Computed values

DD-r2SCAN gives La on Zr's site next to Ti on Hf's site in HfZrO4 (space group Pc) (an ordered alloy, in its lowest form at each charge) (remark: the pair may not be bound; not checked against measurements) a (2-/3-) CTL above the VBM of 5.67 eV, a pressure coefficient of the (-2/-3) transition level relative to the valence band maximum of 27 meV/GPa and a d[E_C − ε(-2/-3)]/dP of -14 meV/GPa.

r2SCAN+rVV10 predicts that the band of the Al-O stretch of OH bonded to two Al (mixed with the symmetric Mo-F stretch of F bonded to Mo; 3 modes per cell) at the reacting site after the step O-H* + MoF6 → O-MoF5* + HF on hydroxylated α-Al₂O₃(0001) with a bridging OH density of 15.3 nm⁻² (1.4 nm² cell) (remark: the product may have lower forms; less sure, as it couples to atoms that were held) has a contribution of the assigned motion to the band of 54 %.

HSE06 on r2SCAN geometries predicts that a hydroxyl's O at an O vacancy holding two H (charge +2) in amorphous 2:1:3 indium-gallium-zinc oxide (remark: such values missed their lab check; a learned potential made the glass; some sites include a lasting rearrangement of the glass) has an unsigned ¹⁷O QCC (C_Q), avg. of 7 sites of 4.99 MHz, a minimum magnitude of the ¹⁷O quadrupolar coupling constant C_Q over 7 sites of 3.68 MHz, a ¹⁷O C_Q magnitude (max of 7 sites) of 7.19 MHz and a 1σ width of the distribution of oxygen-17 quadrupolar coupling (C_Q) magnitudes over 7 sites of 1.39 MHz.

HSE06+D3(BJ) predicts that a near-interface hydrogen interstitial in a-SiO₂/ML-MoS₂ (0.4 Å into the monolayer MoS2 from interface 2, bonded to 1 O at charge +1, bonded to 1 S at charge -1) (remark: one site in one model; this method missed its lab check) has a Fermi-contact term A_iso for Mo-95, atom of highest spin density, q = 0 of 42.0 MHz.

PBEsol predicts that P diffusion along the coincidence interface of Rh(111) with N-terminated TiN(111) (matched at 16:13 surface cells, rotated by 13.9°, TiN strained by -0.4% and -0.4%) (remark: the same calculation in r2SCAN missed its lab check; an idealized interface) has a relative energy of substitutional P, referenced to the most stable P state there of 0.00 eV and an energy difference between the substitutional P–vacancy pair on Rh sites and the most stable state of P there of 0.46 eV.

HISS gives a Mg-on-Ti substitution in anatase TiO₂ (space group I4₁/amd) (net spin 2 μB at charge +2 and 1 μB at charge +1) (remark: the same atoms are lower as another defect; the host itself traps this carrier about as well; this method missed its lab check) a (2+/+) CTL above the VBM of 1.13 eV and a (2+/+) CTL below the CBM of 3.34 eV.

r2SCAN+rVV10 predicts that an N atom (bonded to 2 C and Hf, and to Cu of the surface; one of 2 alike) of intact adsorbed HfCp(NMe2)3 on Cu₂O(111) (clean surface) (coverage 0.81 per nm²) (remark: another termination may be more stable; the surface is metastable, as it has a lower form; partly dissociated, with a bond stretched by over 18%) has a d(N–C) of 1.48 angstrom, a d(N–Hf) of 2.45 angstrom, a N–Cu(surf) bond length of 1.94 angstrom and a Δz above the uppermost heavy atom of the adsorbate-free surface of 1.4 angstrom.

r2SCAN predicts that cleavage fracture on (110) planes in VN (space group Fm3̄m) (cut between atomic planes 1.45 Å apart, with V and N outermost on both sides) (remark: in r2SCAN the structure is unstable, or nearly so, even before it's strained; r2SCAN probably overstates the clean faces' magnetism) has a cleavage stress σ at an opening of 1.05 Å (unrelaxed) of 27.9 GPa, a cleavage stress σ at an opening of 1.4 Å (unrelaxed) of 18.1 GPa, a cleavage stress σ at an opening of 1.9 Å (unrelaxed) of 9.90 GPa, a cleavage stress σ at an opening of 2.6 Å (unrelaxed) of 4.50 GPa and a cleavage stress σ at an opening of 3.6 Å (unrelaxed) of 1.44 GPa.

HSE06 predicts that a complex of an As-on-N substitution and a Zn-on-Ga substitution in wurtzite GaN (charge 0, spin 1/2, about Cs symmetry, nucleus: Ga with 4 N at 1.93 to 1.95 Å, 5.0 Å from the atom with the most spin, mean of 2 alike) (remark: the isotropic part lacks core polarization) has a smallest-magnitude principal value of the ⁶⁹Ga hyperfine tensor of 7.99 MHz, an intermediate-magnitude principal value of the ⁶⁹Ga hyperfine tensor of 8.20 MHz and a principal value of A(⁶⁹Ga) with the greatest magnitude of 14.2 MHz.

r2SCAN predicts that a complex of substitutional Sn and a C self-interstitial in C (space group Fd3̄m) (in its lowest form at each charge) (remark: depends on the cell's size) has a relaxation volume of the defect with charge +1, electron chemical potential at the VBM of 26.9 Å^3, a defect relaxation volume in charge state +1 at E_F = E_CBM of 27.7 Å^3, a min. slope of formation energy vs. (001) biaxial tensile strain across orientational variants of the defect, q = +1, E_F = VBM of -1519 meV/%, a biaxial strain coefficient of the defect formation energy ((001) plane, tensile positive), highest value over all orientations, charge state +1, Fermi energy at the valence-band edge of -1019 meV/%, a strain derivative of the defect formation energy for uniaxial stress along [110] (tensile strain positive), charge state +1, E_F at the VBM, minimum over defect orientations of -871 meV/% and a strain coefficient of the formation energy (tension positive) for uniaxial loading along [110] with free lateral relaxation, most positive over orientations, charge +1, Fermi level at E_V of -471 meV/%.

r2SCAN predicts that an O atom (bonded to 4 Zn; 3.81 Å from the defect) at an O vacancy holding two H (charge +2; as one H on metal and a hydroxyl; the missing O was bonded to 4 Zn; nearest metals Zn at 1.8 Å, Zn at 1.9 Å, Zn at 2.1 Å, Zn at 2.4 Å and Zn at 3.4 Å) in amorphous GaZnO_x (Ga/Zn = 1/2) (remark: not checked against measurements; a learned potential made the glass; without the cell's charged background, about 0.2 eV higher per unit of positive charge; with the core hole its sign may differ) has an initial-state O 1s core-level binding energy shift relative to the O average in the defect-free film of 0.16 eV and an O 1s binding energy shift without final-state effects, relative to the same atom in the absence of the defect of 0.13 eV.

PBEsol on rescaled r2SCAN geometries predicts that a freestanding [21̄1̄0]-oriented nanowire, 1.18 nm in diameter, of NbSi₂ (space group P6₂22) (36 atoms per repeat, as Nb12Si24) (remark: not checked against measurements; partly reconstructed from the ideal cut) has an E − E_bulk per atom at 0 K of 0.776 eV atom⁻¹ and a (E − E_bulk)/A at 0 K (A the nominal surface area) of 2.53 J m-2.

RPBE + harmonic transition-state theory on rescaled rev-vdW-DF2 geometries and vibrations predicts that near-surface diffusion of atomic H into the Pt(111) slab (the most weakly bound atom of an adsorbed layer of 10.6 H atoms/nm² (5 per cell), with the others left on the surface, from its most stable site on the surface to that up to 2.15 Å deep, no tunneling) (remark: not checked against measurements) has a log₁₀ rate constant (s⁻¹) at 200 °C of 4.9, a log₁₀ rate constant (s⁻¹) at 300 °C of 6.3 and a log₁₀ rate constant (s⁻¹) at 400 °C of 7.3.

G0W0@ωB97X-D3(BJ)//ωB97X-D3(BJ) predicts that gaseous InMe3(SMe2) (name: (dimethyl sulfide)trimethylindium) (remark: not checked against measurements) has an ionisation energy of occupied level 8, counted from the highest, degenerate levels grouped of 16.0 eV, an ionisation energy of occupied level 9, counted from the highest, degenerate levels grouped of 20.3 eV, an ionisation energy of occupied level 10, counted from the highest, degenerate levels grouped of 20.8 eV, an ionisation energy of occupied level 11, counted from the highest, degenerate levels grouped of 21.2 eV, an ionisation energy of occupied level 12, counted from the highest, degenerate levels grouped of 22.7 eV and an ionisation energy of occupied level 13, counted from the highest, degenerate levels grouped of 22.9 eV.

HSE06 predicts that a Re-on-In substitution in bixbyite In₂O₃ (on the In site with 6 O neighbours at a mean 2.19 Å, net spin 0 μB at charge +4 and 1 μB at charge +3) (remark: such values missed their lab check) has an emission linewidth at 0 K for electron capture by the +4 charge state of 0.47 eV.

LAK on r2SCAN geometries gives an O atom (bonded to 4 In; 3.65 Å from the defect) at interstitial H (charge +1; as a hydroxyl; nearest metals Zn at 2.4 Å, In at 2.6 Å, Zn at 2.8 Å, In at 2.9 Å and In at 2.9 Å) in amorphous InZnO_x (In/Zn = 2/1) (remark: such values missed their lab check; a learned potential made the glass) a NQCC C_Q for ¹⁷O of -2.68 MHz.

r2SCAN on r2SCAN+rVV10 geometries gives a surface Mg atom (bonded to 5 O, and to Cl of the adsorbate; 0.1 Å above the adsorbate-free surface's top heavy atom; one of 3 alike) beside intact adsorbed SiHCl3 on MgO(100) (clean surface) (coverage 0.71 per nm²) (remark: a bond of the surface opens) a ground-state q_Bader(Mg) of 1.68 e, a Bader charge on Mg in the core-hole state, including the charge of the hole of 2.27 e and an initial-state Mg 2p3/2 CLS range over like atoms (max − min) of 0.19 eV.

HSE06 gives O_i close to the Si(001)–SiO₂ boundary (0.4 Å into the Si from interface 1, bonded to 2 Si at charge +2, bonded to 2 Si at charge -2, Fermi level at the VBM of Si, against O2 molecules) (remark: one site in one model; the defect moves or rebonds away from this site; not checked against measurements) a defect formation energy E_f for q = 0 of -3.71 eV.

r2SCAN+rVV10 predicts that antipolar orthorhombic (Pbca) Hf0.5Zr0.5O2 with Se on 1.56% of the anion sites (stress-free, one quasi-random Hf16Zr16O63Se cell) has a crystal volume per cation-sublattice site of 33.66 Å^3.

HISS + transition-state theory with a kT/h prefactor gives an O vacancy near the interface of amorphous Al₂O₃ on monolayer WSe₂ (1.7 Å into the amorphous Al2O3 from interface 1, total charge +2, reaction: H in the O vacancy + H on a nearby anion → the vacancy + H2) (remark: one path at one site in one model; may include a change elsewhere in the stack; a higher saddle may be missing; more than one step, with one saddle converged; the reactants have a lower arrangement; not checked against measurements) a log10 of the ZPE-corrected forward rate constant in s⁻¹ at 125 °C of -1.5 and a log10 of the ZPE-corrected forward rate constant in s⁻¹ at 400 °C of 4.6.

r2SCAN ΔSCF on r2SCAN+rVV10 geometries predicts that a Cl atom (bonded to Cl, and to Ga of the surface) of intact adsorbed Cl2 on In₀.₅Ga₀.₅As(110) (clean surface) (coverage 0.69 per nm²) (remark: not checked against measurements; the alloy is an ordered stand-in; at best metastable, as a reacted form is lower) has an initial-state term of ΔE_B(Cl 2p3/2) relative to Cl bonded to Cl in gaseous Cl₂ of -0.31 eV.

r2SCAN gives Zr at the coincidence interface of Ir(111) with Si-terminated 3C-SiC(111) (one solute atom per 0.77 nm², matched at 4:3 surface cells, rotated by 30°, SiC strained by 1.9% and 1.9%) (remark: not checked against measurements; an idealized interface, with no sites tried inside the SiC; the conductor would break within itself first; includes a transfer of charge that parted faces wouldn't have) a free-surface segregation energy of a substitutional solute in bulk iridium, segregated to the SiC fracture surface (negative if bound) of 2.16 eV.

r2SCAN ΔSCF gives a Zn atom (with a share of the trapped electrons; neighbours O at 2.03, 2.06 and 2.06 Å; nearest metal Zn at 2.45 Å; 2.31 Å from the defect) at interstitial H (charge -1; as a hydroxyl; nearest metals Zn at 2.3 Å, Zn at 2.5 Å, Zn at 2.5 Å, Zn at 2.6 Å and Zn at 2.9 Å) in amorphous 1:1:4 indium-gallium-zinc oxide (remark: not checked against measurements; a learned potential made the glass; metals trap two of the electrons, and in HSE06 such forms are almost never as stable as charge +1; includes a lasting rearrangement of the glass; without the cell's charged background, about 0.2 eV higher per unit of positive charge) a core-electron binding energy shift ΔCEBE of Zn 2p from the Zn mean in the defect-free film of 0.28 eV.

r2SCAN gives interstitial H in cubic BAs (space group F-43m) (net spin 1 μB at charge 0 and 0 μB at charge -1, in a metastable form at charge -1) (remark: this method missed its lab check) a (0/-) CTL above the VBM of 1.22 eV and a (0/-) CTL below the CBM of 0.16 eV.

r2SCAN on r2SCAN+rVV10 geometries predicts that a surface Ta atom (bonded to H and 3 N; level with the adsorbate-free surface's top heavy atom) beside reacted MeOH (split into CH3O (on Ta) and H (on Ta)) on bare θ-TaN(0001), ending in Ta (coverage 1.12 per nm²) (remark: the surface is metastable, as it has a lower form; other products may be lower) has a ground-state q_Bader(Ta) of 0.97 e and a Bader charge on Ta in the core-hole state, including the charge of the hole of 0.33 e.

RPBE//rev-vdW-DF2 gives the reaction SiClI3* → SiClI2* + I* on Si-terminated HfSi(210) (axes b < c < a) (remark: not checked against measurements; an adsorbate has partly split; a pose with a barely broken bond is lower) a reaction energy with each species adsorbed separately of -1.18 eV.

r2SCAN+rVV10 gives the reaction O-H* + O-Sb(NMe2)2* → (O)2Sb(NMe2)* + HNMe2 (later ligand exchange; following O-H* + Sb(NMe2)3 → O-Sb(NMe2)2* + HNMe2; the grafted Sb is bonded to one O of the surface) on a-SiO₂ with 4.1 OH/nm² (1.45 nm² cell) (remark: not checked against measurements; one patch of a glass that a learned potential made) an E_rxn to the isolated products, best site sampled of 0.43 eV.

r2SCAN gives an In atom (bonded to 6 O; 3.74 Å from the defect) at an O vacancy (charge +2; the missing O was bonded to 4 In; nearest metals In at 2.1 Å, In at 2.2 Å, In at 2.4 Å, In at 2.7 Å and In at 3.2 Å) in amorphous InGaO_x (In/Ga = 2/1) (remark: such values missed their lab check, which had only other elements; a learned potential made the glass) a C_Q(¹¹⁵In) of 278 MHz and an asymmetry η_Q of the quadrupole coupling tensor of 0.85.

LAK ΔSCF on r2SCAN geometries predicts that an O atom (neighbours In at 2.12 Å (which has 6 O), In at 2.15 Å (5 O), In at 2.20 Å (6 O), In at 2.27 Å (5 O)) in amorphous 10:1:1 indium-gallium-zinc oxide (defect-free, quenched sample 7) (remark: not checked against measurements; a learned potential made the glass) has a core-electron binding energy shift ΔCEBE of O 1s from the O mean in the defect-free film of -0.08 eV.

PBEsol gives the band of the O-H stretch of weakly hydrogen-bonded OH bonded to two Hf (the lower in wavenumber of 2 such; one mode per cell) at the reacting site after the step O-H* + HfCl4 → O-HfCl3* + HCl on amorphous HfO₂ with a surface OH density of 6.7 nm⁻² (1.2 nm² cell) (remark: not checked against measurements; one small patch, and a learned potential made the glass; the product may have lower forms; rough, from few k-points) an absolute IR intensity A per cell (E ∥ surface, both directions summed) of 550 km/mol.

r2SCAN predicts that Au at an interstitial site in IrSi (space group Pnma) (remark: not checked against measurements; it pushes an atom of Ir off its site) has an E_sol(Au) vs. bulk Au of 2.79 eV.

r2SCAN on HSE06 geometries predicts that a complex of a Sr-on-La substitution and an Y-on-La substitution in hexagonal La₂O₃ (space group P3̄m1) (charge 0, spin 1/2, about C1 symmetry, nucleus: La with 7 O at 2.37 to 2.76 Å, 4.42 Å from the atom with the most spin) (remark: a lower, rearranged state exists) has a local spin population from Voronoi analysis of 0.001 electrons.